First-principles data

1. rutile tin dioxide (P4_2/mnm), Ta_Sn-Zn_Sn complex, charge 0, spin 1/2, about Cs symmetry, nucleus: Sn with 6 O at 2.01 to 2.14 Å, 2.14 Å from the atom with the most spin: r²SCAN on HSE06 geometries (remark: the isotropic part lacks core polarization) a_iso(¹¹⁹Sn) 151 MHz, A_dip(¹¹⁹Sn) (A∥ = A_iso + 2A_dip) 5.31 MHz